crystal; symmetry; system; theory; result
zinc-blende CdTe; F-43m; +0.5% uniaxial strain along [001]; PBE; "total energy per atom referenced to zero strain 0.061 meV atom⁻¹; σ (uniaxial, tension positive) 0.105 GPa"
GaAl2P3; Imm2; -; PBE; hole effective mass (harmonic mean over directions) 0.303 mₑ